Task: estimate the PBE0-D3(BJ)/SMD//B3LYP-D4 with no outer waters result for the aqueous conversion of [Ca(HPO4)(H2O)7] (dodecahedral, singlet, ligand bound by 1 phosphoryl O, protonated at phosphoryl O) to [Ca(HPO4)(H2O)6] (pentagonal bipyramidal, singlet, ligand bound by 1 phosphoryl O, protonated at phosphoryl O) (balanced by liquid water; ligand, in any protonation state: phosphate) (remark: not checked against measurements).
Answer: standard Gibbs free energy change at 25 °C -8.7 kJ/mol

Q: What does r²SCAN+rVV10 give for a top In atom (originally bonded to 6 F) carrying 3 OCH3 (the surface has 3 F fewer) on (01-12) surface of InF$_{3}$ (A = 1.17 nm² per surface cell)?
A: The Bader net atomic charge (NAC) of In is 2.13 e, the Σq_Bader over the ligands is -1.88 e, the outward relaxation of the In atom is 0.09 Å, the d$_{min}$(In–surface) is 2.09 Å and the N$_{b}$(In–surface), remaining is 3.